Calculations on a random mixed crystal of MoxNb1−xSe2 (x = 0.75) (#160) with r2SCAN+rVV10 yield an enthalpy of mixing of 7.1 meV/atom, an interaction parameter Ω of 0.114 eV per shared site, a net spin magnetization of 0.03 μ_B/atom, a density of 6.73 g/cm³ and an excess volume over the linear Vegard interpolation between end members of -1.3 %.
With r²SCAN, we obtain for a random mixed crystal of CrxMn1−xSi (x = 0.75) (#198) an enthalpy of mixing of 2.2 meV/atom, an interaction parameter Ω of 0.024 eV per shared site, a net spin magnetization of 0.45 μ_B/atom, a density of 5.53 g/cm³ and an excess volume over the linear Vegard interpolation between end members of -0.6 %.
Calculations on a random mixed crystal of PtxW1−xSe2 (x = 0.762) (#164) with r2SCAN+rVV10 yield an enthalpy of mixing of 19.8 meV/atom, an interaction parameter Ω of 0.327 eV per shared site, a density of 8.79 g/cm³ and an excess volume over the linear Vegard interpolation between end members of 4.0 %.
With r²SCAN, we obtain for a random mixed crystal of Nb3Te0.75Ga0.25 (#223) an enthalpy of mixing of -33.6 meV/atom, an interaction parameter Ω of -0.716 eV per shared site, a density of 9.03 g/cm³ and an excess volume over the linear Vegard interpolation between end members of 0.0 %.